DFT results

Compound	Symmetry	Case	Functional	Remark	Result
HfMn$_{3}$Rh$_{4}$	Im-3m, No. 229	-	DFT (r2SCAN)	-	total magnetic moment per atom 1.70 Bohr magnetons per atom
LiNi(SO4)F	P-1	(100) surface	r2SCAN+U	-	surface energy σ 0.59 J/m²
AsF5	P63/mmc	-	diffusion Monte Carlo on cohesion (with LDA's fixed nodes)	-	DMC atomization energy per atom 3.49 eV/atom
Ru$_{2}$Cu$_{3}$	Immm, No. 71	-	DFT (r2SCAN)	the magnetic order is undecided	maximum local magnetic moment 0.90 Bohr magnetons; saturation magnetisation μ_0M_s 0.39 T; Fermi-level spin polarization magnitude 8 %; FM stabilisation energy against the most favourable competing order 2 meV per magnetic atom